Computed values

[PBEsol ΔSCF on r2SCAN+rVV10 geometries] hydroxyl-covered anatase TiO2(001) with a terminal OH density of 4.7 × 10¹⁴ cm⁻², N atom (in C4H13N2OTi; bonded to 2 C and Ti; one of 2 alike) of the adsorbed product of the step O-Ti(NMe2)3* + H2O → O-Ti(NMe2)2(OH)* + HNMe2 (earlier: Ti(NMe2)4 binds at O-H and loses NMe2 as HNMe2), coverage 0.78 per nm² (remark: its lab check passed, but had no case like this; the real surface's full reconstruction is left out; the product may have lower forms): core-level N 1s binding energy (from the vacuum level of the adsorbate-free surface, calibrated to one measured line) = 403.06 eV
[HSE06 ΔSCF on r2SCAN+rVV10 geometries] amorphous Si3N4 with 4.3 NH2 and 4.3 NH per nm², surface N atom (bonded to H and 2 Si; 3.5 Å below the adsorbate-free surface's top heavy atom) beside reacted MoF6 (split into F5Mo (on N) and F (on Si)), coverage 0.86 per nm² (remark: its lab check passed, but had no case like this; one small patch, and a learned potential made the glass; the surface is metastable, as it has a lower form; other products may be lower): core-level N 1s binding energy (from the vacuum level of the adsorbate-free surface, calibrated to one measured line) = 401.95 eV, core-level N 1s binding-energy shift (relative to the substrate's own line) = 0.87 eV
[RPBE ΔSCF on r2SCAN+rVV10 geometries] Mo(110), with half a layer of O in threefold hollows (2×1), N atom (in C9H17HfN2; bonded to 2 C and Hf, and to Mo of the surface) of reacted HfCp(NMe2)3 (split into C9H17HfN2 (on Mo and O) and C2H6N (on Mo)), coverage 0.89 per nm² (remark: its lab check passed, but had no case like this; other products may be lower): core-level N 1s binding energy (from the Fermi level, calibrated to one measured line) = 398.22 eV
[r2SCAN ΔSCF on r2SCAN+rVV10 geometries] 4H-SiC(0001), with one OH on each top Si atom, N atom (in C8H26N4Zr; bonded to 2 C and Zr; one of 2 alike) of reacted Zr(NMe2)4 (turned into C8H26N4Zr (with H2 from the slab, on O)), coverage 1.02 per nm² (remark: its lab check passed, but had no case like this; an idealized termination; other products may be lower): core-level N 1s binding energy (from the vacuum level of the adsorbate-free surface, calibrated to one measured line) = 402.43 eV
[PBEsol ΔSCF on r2SCAN+rVV10 geometries] dried a-SiO2 slab with a free OH coverage of 1.4 nm⁻² and strained Si exposed at the surface, N atom (bonded to 2 H and C, and to Si of the surface) of intact adsorbed BuNH2, coverage 0.69 per nm² (remark: its lab check passed, but had no case like this; one small patch, and a learned potential made the glass; the surface is metastable, as it has a lower form): core-level N 1s binding energy (from the vacuum level of the adsorbate-free surface, calibrated to one measured line) = 407.44 eV
[PBEsol ΔSCF on r2SCAN+rVV10 geometries] (NH2 + H)/GaN(10-10) (one Ga-NH2 bond per top Ga, one N-H bond per top N), surface N atom (bonded to 2 H and Ga, and to Hf of the adsorbate; 0.1 Å above the adsorbate-free surface's top heavy atom) beside the adsorbed product of the step N-H* + HfCl4 → N-HfCl3* + HCl, coverage 1.01 per nm² (remark: its lab check passed, but had no case like this; the product may have lower forms): core-level N 1s binding energy (from the vacuum level of the adsorbate-free surface, calibrated to one measured line) = 402.95 eV, core-level N 1s binding-energy shift (relative to the substrate's own line) = 1.72 eV
[PBEsol ΔSCF on r2SCAN+rVV10 geometries] surface-hydroxylated m-HfO2(-111) (2.3 OH_t and 2.3 OH_br per nm²), N atom (bonded to 2 C and Hf; accepting an H bond from O) of intact adsorbed Hf(NEtMe)4, coverage 0.76 per nm² (remark: its lab check passed, but had no case like this): core-level N 1s binding energy (from the vacuum level of the adsorbate-free surface, calibrated to one measured line) = 402.76 eV
[PBEsol ΔSCF on r2SCAN+rVV10 geometries] (2×2)-O/Ru(0001) (0.25 ML, hcp hollow), N atom (in H4NSi3; bonded to 3 Si, and to 2 Ru of the surface) of reacted trisilylamine (split into H4NSi3 (on O and Ru) and 5 × H (on Ru)), coverage 0.99 per nm² (remark: its lab check passed, but had no case like this; other products may be lower): core-level N 1s binding energy (from the Fermi level, calibrated to one measured line) = 397.58 eV
[r2SCAN ΔSCF on r2SCAN+rVV10 geometries] gaseous nitrogen trifluoride (NF3), N atom (bonded to 3 F), isolated molecule: core-level N 1s binding energy (from the vacuum level, calibrated to one measured line) = 414.21 eV, core-level N 1s binding-energy shift (relative to N bonded to 3 H in gaseous NH3) = 8.69 eV, initial-state part of the N 1s shift (relative to N bonded to 3 H in gaseous NH3) = 8.69 eV, final-state (screening) part of the N 1s shift (relative to N bonded to 3 H in gaseous NH3) = 0.00 eV
[PBEsol ΔSCF on r2SCAN+rVV10 geometries] hydrogen-passivated Si(100)-2×1 surface with a single H on every dimer atom, N atom (in C12H30HfN3; bonded to 2 C and Hf; one of 3 alike) of the adsorbed product of the step Si-H* + Hf(NEt2)4 → Si-Hf(NEt2)3* + HNEt2, coverage 0.85 per nm² (remark: its lab check passed, but had no case like this; the product may have lower forms): core-level N 1s binding energy (from the vacuum level of the adsorbate-free surface, calibrated to one measured line) = 402.79 eV
[r2SCAN ΔSCF on r2SCAN+rVV10 geometries] pristine TiN (100) facet, surface N atom (bonded to 5 Ti, and to Hf of the adsorbate; level with the adsorbate-free surface's top heavy atom) beside intact adsorbed Hf(OMe)4, coverage 0.86 per nm² (remark: its lab check passed, but had no case like this): core-level N 1s binding energy (from the Fermi level, calibrated to one measured line) = 397.63 eV, core-level N 1s binding-energy shift (relative to the substrate's own line) = 0.42 eV, initial-state part of the N 1s shift (relative to the substrate's own line) = 0.23 eV, final-state (screening) part of the N 1s shift (relative to the substrate's own line) = 0.19 eV
[r2SCAN ΔSCF] monoclinic ZrO2(010) sandwiched between TiN(001) electrodes with an excess of 5.5 O atoms/nm², N atom (bonded to 1 C at 1.34 Å and 4 Ti at 2.06 to 2.20 Å; bonded to the added C; in the electrode's outer plane) at C on O's site (0.8 Å outside the electrode's outer plane) in a stack (remark: atoms' shifts narrowly missed their lab check; one small model of the interface; includes a wider rearrangement of the stack; atoms move off their sites): core-level N 1s binding energy (from the Fermi level, calibrated to one measured line) = 397.53 eV, core-level N 1s binding-energy shift (relative to the mean line inside the electrode without the defect) = 0.35 eV
[r2SCAN ΔSCF on r2SCAN+rVV10 geometries] pristine RuAl (110) facet, N atom (in C6H18N3Sn; bonded to 2 C and Sn, and to Al of the surface) of reacted Sn(NMe2)4 (split into C6H18N3Sn (on Al and Ru) and C2H6N (on Al and Ru)), coverage 1.00 per nm² (remark: its lab check passed, but had no case like this; other products may be lower): core-level N 1s binding energy (from the Fermi level, calibrated to one measured line) = 397.98 eV
[PBEsol ΔSCF on r2SCAN geometries] TiN(001)/a-HfO2/TiN(001) stack with 5.2 extra O atoms per nm², N atom (bonded to 1 C at 1.32 Å, 2 Ti at 2.05 to 2.10 Å and 1 Hf at 2.28 Å; bonded to the added C; 1.2 Å outside the electrode's outer plane) at interstitial C (in the electrode's outer plane) in a stack (remark: atoms' shifts narrowly missed their lab check; one small model of the interface; the stack has a lower, rebuilt form; includes a wider rearrangement of the stack; atoms move off their sites): core-level N 1s binding energy (from the Fermi level, calibrated to one measured line) = 397.19 eV, core-level N 1s binding-energy shift (relative to the mean line inside the electrode without the defect) = -0.30 eV, initial-state part of the N 1s shift (relative to the mean line inside the electrode without the defect) = -0.45 eV, final-state (screening) part of the N 1s shift (relative to the mean line inside the electrode without the defect) = 0.15 eV
[r2SCAN ΔSCF on r2SCAN+rVV10 geometries] gaseous (tert-butylimido)tris(diethylamido)tantalum (Ta(NtBu)(NEt2)3), N atom (bonded to 2 C and Ta; one of 3 alike), isolated molecule (remark: its lab check passed, but lacked some of these elements): core-level N 1s binding energy (from the vacuum level, calibrated to one measured line) = 402.80 eV, core-level N 1s binding-energy shift (relative to N bonded to 3 H in gaseous NH3) = -2.72 eV, initial-state part of the N 1s shift (relative to N bonded to 3 H in gaseous NH3) = -0.19 eV, final-state (screening) part of the N 1s shift (relative to N bonded to 3 H in gaseous NH3) = -2.53 eV
[PBEsol ΔSCF on r2SCAN+rVV10 geometries] pristine AlN (10-10) facet, surface N atom (bonded to H and 3 Al; level with the adsorbate-free surface's top heavy atom) beside reacted H2S (split into SH (on Al) and H (on N)), coverage 1.08 per nm² (remark: its lab check passed, but had no case like this; other products may be lower): core-level N 1s binding energy (from the vacuum level of the adsorbate-free surface, calibrated to one measured line) = 402.45 eV, core-level N 1s binding-energy shift (relative to the substrate's own line) = 1.10 eV
[PBEsol ΔSCF on r2SCAN+rVV10 geometries] InGaZnO4 (amorphous, 6.9 surface OH per nm²), N atom (in C8H25N4Sn; bonded to 2 C and Sn; one of 2 alike) of reacted Sn(NMe2)4 (turned into C8H25N4Sn (with H from the slab, on Ga and O)), coverage 0.86 per nm² (remark: its lab check passed, but had no case like this; one small patch, and a learned potential made the glass; the surface is metastable, as it has a lower form; other products may be lower): core-level N 1s binding energy (from the vacuum level of the adsorbate-free surface, calibrated to one measured line) = 403.38 eV
[r2SCAN ΔSCF on r2SCAN+rVV10 geometries] gaseous aniline, N atom (bonded to 2 H and C), isolated molecule: core-level N 1s binding energy (from the vacuum level, calibrated to one measured line) = 405.28 eV, core-level N 1s binding-energy shift (relative to N bonded to 3 H in gaseous NH3) = -0.24 eV, initial-state part of the N 1s shift (relative to N bonded to 3 H in gaseous NH3) = 0.87 eV, final-state (screening) part of the N 1s shift (relative to N bonded to 3 H in gaseous NH3) = -1.11 eV
[HSE06 ΔSCF on r2SCAN+rVV10 geometries] bare (10-10) facet of hexagonal wurtzite ZnO, N atom (in C9H24HfN3; bonded to 2 C and Hf, and to Zn of the surface; one of 2 alike) of the adsorbed product of the step Hf(NEtMe)4 → Hf(NEtMe)3* + NEtMe*, coverage 0.75 per nm² (remark: its lab check passed, but had no case like this; the product may have lower forms): core-level N 1s binding energy (from the vacuum level of the adsorbate-free surface, calibrated to one measured line) = 403.53 eV
[HSE06 ΔSCF on r2SCAN+rVV10 geometries] amorphous Al2O3 with 7.2 OH per nm², N atom (in C12H31N4W; bonded to C and W; one of 2 alike) of reacted W(NtBu)2(NMe2)2 (turned into C12H31N4W (with H from the slab, on O)), coverage 0.45 per nm² (remark: its lab check passed, but had no case like this; one small patch, and a learned potential made the glass; the surface is metastable, as it has a lower form; other products may be lower): core-level N 1s binding energy (from the vacuum level of the adsorbate-free surface, calibrated to one measured line) = 402.72 eV
[r2SCAN ΔSCF on r2SCAN+rVV10 geometries] clean CoSi2(111) surface with Si–Co–Si trilayer termination, N atom (bonded to 2 H and N) of intact adsorbed N2H4, coverage 0.91 per nm² (remark: its lab check passed, but had no case like this): core-level N 1s binding energy (from the Fermi level, calibrated to one measured line) = 399.85 eV
[r2SCAN ΔSCF on r2SCAN+rVV10 geometries] clean Si0.5Ge0.5(100)-p(2×2) with buckled dimers, N atom (bonded to 2 C, and to Si of the surface) of intact adsorbed pyridine, coverage 0.82 per nm² (remark: one random arrangement of the alloy; less sure, as electrons probably drifted into a level that the hole pulls down): core-level N 1s binding energy (from the vacuum level of the adsorbate-free surface, calibrated to one measured line) = 405.34 eV
[PBEsol ΔSCF on r2SCAN+rVV10 geometries] bare Ge(100), with buckled dimers (p(2×2)), N atom (in C9H24HfN3; bonded to 2 C and Hf) of the adsorbed product of the step Hf(NEtMe)4 → Hf(NEtMe)3* + NEtMe*, coverage 0.78 per nm² (remark: its lab check passed, but had no case like this; the product may have lower forms): core-level N 1s binding energy (from the vacuum level of the adsorbate-free surface, calibrated to one measured line) = 403.18 eV
[PBEsol ΔSCF on r2SCAN+rVV10 geometries] gaseous tris(diethylamido)gallium (Ga(NEt2)3), N atom (bonded to 2 C and Ga; one of 3 alike), isolated molecule (remark: its lab check passed, but lacked some of these elements): core-level N 1s binding energy (from the vacuum level, calibrated to one measured line) = 403.29 eV, core-level N 1s binding-energy shift (relative to N bonded to 3 H in gaseous NH3) = -2.23 eV